Compound  Space group  Case  Functional  Conduction band minimum below the vacuum level [eV]
KBe2B3O7  C2/c, No. 15  (001) surface, O termination above Be, from the bulk band edges  HSE06 hybrid DFT  0.61
silver indium molybdate (AgInMo2O8)  P-3m1, No. 164  (10-12) surface, O (out of MoO4) termination above MoO3 (out of MoO4) and AgIn, from the bulk band edges  r2SCAN meta-GGA  4.03
AgCuCdSiSe4  I-4  (101) surface, ending in half a plane of Cd over Se, from the bulk band edges  HSE06 hybrid DFT  4.28
SrCaTi2O6  Pmc21, No. 26  (100) surface, O termination above Ti, from the bulk band edges  HSE06 hybrid DFT  3.56
AgCoS2  R-3m, No. 166  (10-14) surface, S termination above AgCo, from the bulk band edges  HSE06 hybrid DFT  4.12
Be2SnSiAs4  I-4  (110) surface, ending in As over BeSi, from the bulk band edges  HSE06 hybrid DFT  4.17
Na3LiP2O7  C2221, No. 20  (110) surface, Na termination above O (out of LiO), Li (out of LiO), O and NaPO, from the bulk band edges  r2SCAN meta-GGA  0.09
BaGeO3  P212121  (011) surface, ending in BaO over O, from the bulk band edges  r2SCAN meta-GGA  1.14
RbSb2  C2/m, No. 12  (100) surface, Rb termination above Sb, from the bulk band edges  HSE06 hybrid DFT  1.92
KNbS2  P63/mmc, No. 194  (10-10) surface, a half-occupied layer of KNb termination above S, from the bulk band edges  r2SCAN meta-GGA  1.60
Cu2Ga2TeSe3  C2, No. 5  (110) surface, Cu termination above Se, from the bulk band edges  r2SCAN meta-GGA  4.49
AlCl3  C2/m  (110) surface, ending in Cl over Cl and Al, from the bulk band edges  r2SCAN+rVV10  3.25